Simulation summary

Task: estimate the PBEsol result for BiY2La2Sb [Imma].
Answer: heat of formation -0.82 eV atom⁻¹